DFT results

Within DFT (r2SCAN), AgIrS2 (No. 11) is found to have a bulk over shear modulus of 3.73, a longitudinal sound speed of 4.37 km/s, a transverse sound speed of 1.94 km/s, a mean sound speed of 2.19 km/s, a Debye temperature of 242 K and a minimum lattice thermal conductivity of 0.63 W/(m K).
Within r2SCAN+rVV10 shifted to the HSE06 gap, C18H14N2O2S2 (P21/c) is found to have a computed onset above band gap of 0.00 eV, an onset of direct absorption at 10 per μm of 2.68 eV, a direct absorption at 589 nm of 0.00 per μm and an efficiency of an ideal solar cell 0.5 μm thick by direct absorption of 8.2 %.
BaAg2Zn5 (No. 71) was studied in DFT (r2SCAN), where its volume equals 20.2 Å³ per atom.
Within DFT (r2SCAN), YBi2InO6 (P21/c) is found to have a computed least direct gap of 3.38 eV and a computed band gap with spin-orbit coupling of 2.96 eV.
Zr2AgZn (No. 123) was studied in DFT (r2SCAN), where its interband ε2 (0.5 eV) equals 44, its interband ε2 (0.75 eV) equals 34, its interband ε2 (1 eV) equals 37, its interband ε2 (1.25 eV) equals 33, its interband ε2 (1.5 eV) equals 23 and its interband ε2 (2 eV) equals 14.
Within r2SCAN+rVV10, P2Se7 (No. 2) is found to have a hole mass (at 7° from b) of 0.58 m_e, a hole mass (at 9° from a) of 4.2 m_e and a hole mass (at 9° from the normal to the ab plane) of 8.8 m_e.
Within DFT (r2SCAN), Cu2SnO3 (No. 44) is found to have an interband ε2 (3 eV) of 2.6 and an interband ε2 (5 eV) of 3.4.
TlCrGeS3 (No. 11) was studied in r2SCAN shifted to the HSE06 gap, where its refractive index at 589 nm (at 6° from c) equals 3.37, its refractive index at 589 nm (along b) equals 3.81 and its refractive index at 589 nm (nearly perpendicular to the bc plane) equals 3.84.
EuPdF6 (No. 148) was studied in DFT (r2SCAN), where its nearest neighbours (Pd–F) equals 2.00 Å and its nearest neighbours (Eu–F) equals 2.27 Å.
SrAc3Fe4O12 (No. 38) was studied in r2SCAN+U, where its states at the Fermi level per eV per atom of its element (Sr 4d) equals 0.002, its states at the Fermi level per eV per atom of its element (Fe 3d) equals 0.12, its states at the Fermi level per eV per atom of its element (Ac 6d) equals 0.002, its states at the Fermi level per eV per atom of its element (Ac 5f) equals 0.004 and its states at the Fermi level per eV per atom of its element (O 2p) equals 0.12.
Within GW (G₀W₀@r2SCAN), ZnSnAsP (No. 24) is found to have a computed least direct gap of 1.14 eV, a quasiparticle weight at valence top of 0.75, a quasiparticle weight at conduction bottom of 0.76, a computed band gap with spin-orbit coupling of 1.08 eV and a computed least direct gap with spin-orbit coupling of 1.08 eV.
Cu6GeMoS8 (No. 216) was studied in hybrid DFT (HSE06), where its computed band gap equals 0.63 eV.